DFT results

InGaZnO₄ (amorphous, low density, 4.75 g/cm³), O atom (bonded to 1 In, 1 Ga and 1 Zn; 2.67 Å from the defect) at an O vacancy (charge 0; the missing O was bonded to 1 In and 2 Ga; nearest metals Ga at 1.5 Å, In at 1.9 Å, Ga at 2.7 Å, Zn at 3.2 Å and Zn at 3.3 Å) / HSE06 on r2SCAN geometries (remark: such values missed their lab check; a learned potential made the glass) / ¹⁷O QCC (C_Q): 3.74 MHz